Task: estimate the r2SCAN+rVV10 with HSE06 band edges result for fcc Pb(110)/hexagonal Al5C3N(0001) (remark: this method failed a lab check: a barrier's change between two metals on one substrate).
Answer: n-type Schottky barrier 0.914 eV and p-type Schottky barrier 1.39 eV

Task: estimate the DFT-r2SCAN result for Mn6NiGaN2 (No. 225).
Answer: mass density 6.67 g/cm³, E_hull (compound itself excluded from the hull) 22 meV per atom, atomisation energy per atom 4.03 eV per atom and electronic DOS g(E_F) 0.28 per eV per atom

Q: What does r2SCAN+rVV10 give for a vertical GeI2/GeS heterostructure of monolayers?
A: The adhesion energy is 13.8 meV Å⁻², the van der Waals gap is 3.50 Å and the interfacial dipole step ΔV is -0.109 eV.

Task: estimate the a dielectric-dependent hybrid + spin-orbit coupling result for LaSc0.75Lu0.25O3/LaScO3 on BaSnO3(001) (remark: this method failed a lab check: barrier for electrons).
Answer: electron barrier from LaSc0.75Lu0.25O3 into LaScO3 -0.146 eV

Task: estimate the DFT-HSE06 result for TlIn5S6 (No. 11).
Answer: theoretical minimum direct band gap 1.83 eV and theoretical E_gap with SO coupling 1.70 eV

Task: estimate the r2SCAN+rVV10 result for orthorhombic ScSi(010) on an antifluorite Ir2P(110) substrate.
Answer: work of separation per unit area 3.93 J/m2, shortest interatomic distance across the interface 2.37 Å and work function difference (ScSi minus Ir2P) -2.50 eV

Task: estimate the DFT-r2SCAN result for chalcopyrite zinc germanium arsenide.
Answer: shear modulus μ 44 GPa and Young's modulus (Y) 109 GPa

Task: estimate the r2SCAN, for its lowest face result for SrPtGa (No. 62).
Answer: surface energy γ 0.54 J/m2 and work function 2.32 eV